{"formula": "SnSi2Ge3", "sg": "Cc", "case": "under biaxial strain of -0.75% in the (001) plane", "xc": "HSE06@PBE", "calculated direct band gap [eV]": 1.269}
{"formula": "Pb9TiO11", "sg": "P4", "case": "under biaxial strain of -0.75% in the (001) plane", "xc": "PBE+D3(BJ)", "calculated direct band gap [eV]": 1.898}
{"formula": "Ba2TiSnO6", "sg": "P4/mmm", "case": "under biaxial strain of -1.5% in the (001) plane", "xc": "PBEsol", "calculated direct band gap [eV]": 2.104}
{"formula": "ordered Sn0.125Si0.375Ge0.5", "sg": "Amm2", "case": "-1.2% uniaxial deformation along [010]", "xc": "HSE06", "calculated direct band gap [eV]": 0.771}
{"formula": "PbSrZr2O6", "sg": "Fm-3m", "xc": "LAK", "calculated direct band gap [eV]": 3.788}
{"formula": "MgTlH3", "sg": "Pm-3m", "xc": "TASK", "calculated direct band gap [eV]": 4.264}
{"formula": "Ge2SiN4", "sg": "Pm", "case": "+2% uniaxial deformation along [010]", "xc": "HSE06", "calculated direct band gap [eV]": 4.680}
{"formula": "spinel MgGa2O4", "sg": "Fd-3m", "case": "external pressure of 3 GPa", "xc": "PBEsol", "calculated direct band gap [eV]": 3.393}